Computed values

- In-Sn-O in the amorphous phase, cation composition In:Sn = 1:1: r²SCAN (remark: a learned potential made the glass; not checked against measurements) share of linked metal-oxygen polyhedra that share a corner 69 %, share of linked metal-oxygen polyhedra that share an edge 30 %, share of linked metal-oxygen polyhedra that share a face 1 %
- In-Sn-O in the amorphous phase, cation composition In:Sn = 5:1: r²SCAN (remark: a learned potential made the glass; not checked against measurements) share of linked metal-oxygen polyhedra that share a corner 68 %, share of linked metal-oxygen polyhedra that share an edge 30 %, share of linked metal-oxygen polyhedra that share a face 1 %